Simulation summary

Within PBE, the rubidium vanadium chloride RbVCl6 (F-43m) is found to have a magnetic moment per atom of 0.00 Bohr magnetons per atom.
Within r²SCAN, V2FeNiP2 (Pmc21) is found to have a magnetic moment per atom of 0.00 Bohr magnetons per atom.
PbPdF6 (R-3) was studied in PBE, where its magnetic moment per atom equals 0.25 Bohr magnetons per atom.
the beryllium indium iodide BeIn2I6 (P1) was studied in PBEsol, where its magnetic moment per atom equals 0.00 Bohr magnetons per atom.
Within r²SCAN, YSeF (I4/mmm) is found to have a magnetic moment per atom of 0.00 Bohr magnetons per atom.
the rhodium telluride Rh3Te4 (R-3m) was studied in r2SCAN+rVV10, where its magnetic moment per atom equals 0.00 Bohr magnetons per atom.
Within r2SCAN+U, the calcium yttrium vanadium oxide CaYV2O6 (P21) (remark: the magnetic order is undecided) is found to have a magnetic moment per atom of 0.30 Bohr magnetons per atom.
Gd15 O20 Se4 Y1 (Pm) was studied in r²SCAN, where its magnetic moment per atom equals 0.00 Bohr magnetons per atom.
Within r2SCANh, the lithium bismuth oxide LiBiO3 (Pccn) is found to have a magnetic moment per atom of 0.00 Bohr magnetons per atom.
Within PBE, the cesium zinc aluminum fluoride CsZnAlF6 (Imma) is found to have a magnetic moment per atom of 0.00 Bohr magnetons per atom.
Within r²SCAN, Cl2 Cu1 O6 Se2 Sr2 (P21/c) is found to have a magnetic moment per atom of 0.00 Bohr magnetons per atom.
the calcium cobalt nitride CaCoN (P4/mmm) was studied in r²SCAN, where its magnetic moment per atom equals 0.00 Bohr magnetons per atom.
Within r²SCAN, Cl11 Mo3 O3 (Cm) (remark: the magnetic order is undecided) is found to have a magnetic moment per atom of 0.06 Bohr magnetons per atom.
Within r2SCANh, titanite-type CaAlTaO5 is found to have a magnetic moment per atom of 0.00 Bohr magnetons per atom.
Within r2SCAN+rVV10, the cesium cobalt palladium fluoride CsCoPdF5 (Imma) is found to have a magnetic moment per atom of 0.38 Bohr magnetons per atom.
Within r2SCAN+rVV10, BaCO3·H2O (P21/m) is found to have a magnetic moment per atom of 0.00 Bohr magnetons per atom.